Simulation summary

Calculations on Sn2PtS3Te3 (P3m1, No. 156) with rVV10 yield a density of states within about 0.2 eV of the Fermi level of 0.419 states/eV per atom, a shear modulus (Hill average) of 13.11 GPa, a Young's modulus (Hill average) of 35.09 GPa, an elastic constant C11 of 76.50 GPa, an elastic constant C12 of 33.02 GPa and an elastic constant C13 of 28.81 GPa. With PBEsol, we obtain for HfCo3Zn2 (P4/mmm, No. 123) a magnetic moment of 0.01 μB/atom. Calculations on Hf3Se2S3Te (P1, No. 1) with rev-vdW-DF2 yield an energy of mixing from Hf3Se5Te and Hf3S5Te in the R3 structure of -0.348 meV/atom. Calculations on LaSc2In3 (P4/mmm) (on the lattice of LaY2In3) with PBEsol+SOC yield a density of states within about 0.2 eV of the Fermi level of 0.726 states/eV per atom. Calculations on tricesium hexafluoroscandate (I4/m, No. 87) with EV93 yield a hole mass (harmonic mean over directions) of 6.447 m_e. With HSE06, we obtain for ordered Rb0.5K0.5F (Fm-3m, No. 225) (remark: without LO-TO splitting) a highest zone-center phonon of 187 cm-1. Calculations on Al6P2AsSb3 (P3m1, No. 156) with r2SCAN yield a lowest optical phonon at the zone centre (negative if imaginary) of 39.18 cm⁻¹. Calculations on Ta2VB4 (Immm, No. 71) with PBEsol+DMFT yield a largest lasting moment of a d shell in the paramagnet of 0.176 μB, a largest instantaneous moment of a d shell of 1.784 μB and a mass enhancement of the quasiparticles of 1.135.